crystal & space group & method & result \\
\hline
Ag2AuTlTiO4 & P-42m & r²SCAN & formation energy per atom -0.94 eV atom⁻¹ \\
C₂CoSc & P4/nmm & WC & theoretical band gap Eg 0.00 eV \\